{"compound": "monoclinic gallium(III) oxide", "system": "zirconium–iron complex (Zr_Ga–Fe_Ga), charge +1, spin 5/2, on the Ga site with 6 O at a mean 2.00 Å and the Ga site with 6 O at a mean 2.00 Å, about C1 symmetry, nucleus: O with 3 Ga at 1.87 to 2.09 Å and 1 Fe at 2.05 Å, 2.05 Å from the atom with the most spin", "method": "r²SCAN on HSE06 geometries", "remark": "in a test radical the isotropic part was over 25% off the all-electron value", "a_iso(¹⁷O) [MHz]": -12.3, "¹⁷O dipolar hyperfine coupling T (A∥ = a_iso + 2T) [MHz]": -3.05}